Y2CoPt3Ge4 [P-4m2] by DFT (r2SCAN) -> V_zz(Y) 2.88 ×10²¹ V/m², quadrupole asymmetry parameter for yttrium 0.08, V_zz(Co) -1.91 ×10²¹ V/m², quadrupole asymmetry parameter for cobalt 0.00, size of the Co NMR quadrupolar coupling C_Q 19.4 MHz, highest NQR transition frequency for Co 4.16 MHz
MnPd2Cu [I4/mmm] by DFT (r2SCAN) -> average Bader charge of Mn 0.92 e, average Bader charge of Pd -0.52 e, average Bader charge of Cu 0.12 e
ordered Sn2Sb0.5As2.5 [I4/mmm], 121Sb Mössbauer spectrum by DFT (r2SCAN) -> antimony isomer shift referenced to InSb -3.67 mm/s, quadrupole coupling eQV_zz at the Sb site -1.49 mm/s, V_zz(Sb) 3.41 ×10²¹ V/m², quadrupole asymmetry parameter for antimony 0.00
Tl3OAt [P63/mmc] by r²SCAN+rVV10 -> VB1–VB2 splitting 0.60 eV
Ca5PtGe2 [I4/mcm] by DFT (r2SCAN) -> total DOS at the Fermi energy calculated with SOC 0.31 per eV per atom
Sc4Rh2PdCu [R-3m] by DFT (r2SCAN) -> V_zz(Cu) 0.15 ×10²¹ V/m², quadrupole asymmetry parameter for copper 0.00, size of the Cu NMR quadrupolar coupling C_Q 0.807 MHz, highest NQR transition frequency for Cu 0.404 MHz
Ta2WAu [Cmmm] by DFT (r2SCAN) -> L* value 81, CIELAB red-green coordinate a* -1, b* value 5, C* 5
CaYNi [Cmcm] by DFT (r2SCAN) -> L* value 81, CIELAB red-green coordinate a* -3, b* value 5, C* 6
VCoNi [Cmcm] by DFT (r2SCAN) -> number of 3d electrons per vanadium atom in filled states 4.0, occupied V 3d band center relative to the Fermi level -2.50 eV, number of 3d electrons per cobalt atom in filled states 7.7, occupied Co 3d band center relative to the Fermi level -2.78 eV, number of 3d electrons per nickel atom in filled states 8.8, occupied Ni 3d band center relative to the Fermi level -2.35 eV
Na10Be4Si4O17 [P-43m] by DFT (r2SCAN) -> r²SCAN energy gap without spin-orbit interaction 4.88 eV
Ba5Sr4Ca3 [P-1] by DFT (r2SCAN) -> J_s 0.009 T, spin polarization at the Fermi level -4 %
CsRb2Sb2Br9 [P-3m1] by r²SCAN+rVV10 shifted to the HSE06 gap -> computed energy difference ΔE (absorption onset minus band gap) 0.05 eV, direct-transition absorption onset at α = 10 × 10⁴ cm⁻¹ 2.71 eV, linear absorption coefficient (direct transitions, 589 nm) 0.00 per μm, ideal PCE at 0.5 μm absorber thickness (direct transitions only) 14.3 %
Ca3Rh9Sn3Si2 [P-62m] by DFT (r2SCAN) -> number of 3p electrons per silicon atom in filled states 2.7, occupied Si 3p band center relative to the Fermi level -4.15 eV
TiAgIn [Cmcm] by DFT (r2SCAN) -> V_zz(In) -11.2 ×10²¹ V/m², quadrupole asymmetry parameter for indium 0.83, size of the In NMR quadrupolar coupling C_Q 208 MHz, highest NQR transition frequency for In 32.7 MHz
Sr4Zn3In [I4/mmm] by DFT (r2SCAN) -> interband imaginary permittivity ε″ at 3 eV 4.3, interband imaginary permittivity ε″ at 5 eV 5.0
BaPtAg [P-6m2] by DFT (r2SCAN) -> L* value 68, CIELAB red-green coordinate a* 3, b* value -6, C* 6
InGeTe [R-3m] by r²SCAN+rVV10 -> V_zz(In) -12.6 ×10²¹ V/m², quadrupole asymmetry parameter for indium 0.00, size of the In NMR quadrupolar coupling C_Q 236 MHz, highest NQR transition frequency for In 39.4 MHz, V_zz(Ge) -3.64 ×10²¹ V/m², quadrupole asymmetry parameter for germanium 0.00
Ca2In3 [Fdd2] by DFT (r2SCAN) -> width of the hyperbolic region 0.00 eV, mean imaginary part of the interband dielectric function from 800 to 2500 nm 46
Sc5Co2RhIn2 [P4/mbm] by DFT (r2SCAN) -> average volume per atom 19 Å^3/atom
Ti3MoIn2 [Cmmm] by DFT (r2SCAN) -> computed bandgap 0.0 eV
RbCuCl3 (rubidium copper trichloride) [C2/c] by DFT (r2SCAN) -> ratio of bulk modulus to shear modulus 2.10, longitudinal sound velocity 2.80 km s⁻¹, v_t 1.51 km s⁻¹, average sound velocity 1.69 km s⁻¹, characteristic Debye temperature Θ 170 K, minimal lattice thermal conductivity (k_min) 0.37 W m⁻¹ K⁻¹
Mn2CoGa [Imm2] by DFT (r2SCAN) -> elastic stiffness C11 167 GPa, elastic stiffness C12 94.9 GPa, elastic stiffness C13 99.2 GPa, elastic stiffness C22 243 GPa, elastic stiffness C23 6.1 GPa, elastic stiffness C33 231 GPa
Er3B5O12 [Pmna] by hybrid DFT (HSE06) (remark: 4f levels left out) -> computed bandgap 7.1 eV
ScVSn [P4/nmm] by DFT (r2SCAN) -> DOS(E_F) 0.84 per eV per atom
PrSmBr5 [P21/m] by r²SCAN+rVV10 -> m_e* 1.90 mₑ
Ge3SbTe6 [P21/m] by r²SCAN+rVV10 -> heat of formation 0.0 eV per atom
CuSbS2 (copper antimony disulphide) [P-1] by r²SCAN+rVV10 -> number of 3d electrons per copper atom in filled states 9.7, occupied Cu 3d band center relative to the valence band maximum -1.99 eV, number of 5s electrons per antimony atom in filled states 1.8, occupied Sb 5s band center relative to the valence band maximum -8.80 eV, number of 5p electrons per antimony atom in filled states 2.4, number of 3p electrons per sulfur atom in filled states 4.7
Ga2GeSb [I-42d] by r²SCAN+rVV10 -> λ at the reflectance dip 630 nm, R_min at the reflectivity dip 16 %
LiPdPb [P63/mmc] by DFT (r2SCAN) -> optical absorption per unit volume of a small spherical particle in water between 400 and 700 nm 27 μm²/μm³, optical absorption per unit volume of a small spherical particle in water between 700 and 1350 nm 3.5 μm²/μm³
Zr6SnBi [Amm2] by DFT (r2SCAN) -> mean imaginary part of the interband dielectric function from 800 to 2500 nm 40
CsU2O6 [Imma] by r²SCAN+U -> electron DOS effective mass 23 mₑ, effective DOS N_c (T = 300 K) 2.8e+21 per cm³, ΔE to next CB (same spin) 0.00 eV, effective hole mass for density of states calculations 33 mₑ, N_v at 300 K 4.7e+21 per cm³, E(VB) − E(VB−1) in the spin channel of the valence-band maximum 1.11 eV
Zn2NF (zinc nitride fluoride) [Pna21] by DFT (r2SCAN) -> elastic stiffness C11 101 GPa, elastic stiffness C12 34.7 GPa, elastic stiffness C13 41.0 GPa, elastic stiffness C22 39.6 GPa, elastic stiffness C23 34.0 GPa, elastic stiffness C33 63.1 GPa